Computed values

gas-phase ion-pair formation e⁻ + AlMePh → AlMe⁺ + Ph⁻ + e⁻
functional: r²SCAN-D4//ωB97X-D3(BJ)
remark: not checked against measurements
thermochemical threshold energy at 0 K: 9.12 eV

acetic acid adsorbed on Si(111), with one H on each top Si atom, coverage 0.87 per nm², reacted: C2H5O2 (with H from the surface, on Si)
functional: HSE06-D3//r²SCAN+rVV10
remark: not checked against measurements; other products may be lower
reactive adsorption energy from the gas (negative if exothermic): -1.03 eV

CO2 adsorbed on Si-terminated tetragonal MoSi2(112) precovered with 7.3 O per nm², 1.24 nm² cell
functional: r²SCAN+rVV10//rev-vdW-DF2
remark: the same calculation in rev-vdW-DF2 missed its lab check on clean surfaces; the surface itself rearranges; the layer rearranges into a lower form than its reference; the layer has a lower arrangement that the search missed; may include a further rebuilding of the surface
adsorption energy (negative if bound): -2.05 eV
change in adsorption energy from the clean surface (positive if weaker): -1.13 eV

gas-phase reaction Al(tBu)3 + NH3 → Al(tBu)2(NH2) + isobutane
functional: ωB97M-V//PBE0-D3(BJ)
remark: not checked against measurements; the barrier from the reactants' complex may be much higher
activation enthalpy at 298 K (one step, from separated reactants): 6.5 kJ/mol
Gibbs energy of activation at 298 K and 1 bar (one step, from separated reactants): 54 kJ/mol
Gibbs energy of activation at 500 K and 1 bar (one step, from separated reactants): 85 kJ/mol
Gibbs energy of activation at 700 K and 1 bar (one step, from separated reactants): 116 kJ/mol